Calculated properties

Compound & Case & Theory & Length of the newly formed Al–F bond in the product [Å] \\
\hline
F/H-terminated AlN(10-10) (one F per surface Al, one H per surface N) & etch step *AlF + HF(g) → *AlF-F + H (on 1 N) (HF splitting its H-F bond), cell area 0.93 nm² & r²SCAN+rVV10 & 1.67 \\